A-site-ordered perovskite CaCu3Mn4O12 was studied in r²SCAN+U (remark: may be too low, without LO-TO splitting), where its highest phonon frequency ω_max equals 707 cm-1.
CrNbN (chromium niobium nitride) in P4/nmm was studied in r2SCAN meta-GGA, where its wavenumber shift per unit pressure of the highest-lying mode equals 3.3 cm-1/GPa, its Grüneisen parameter of the highest-frequency mode equals 1.33, its minimum of −∂ln ωi/∂ln V over modes with ωi ≥ 50 cm-1 equals 0.52 and its B equals 224 GPa.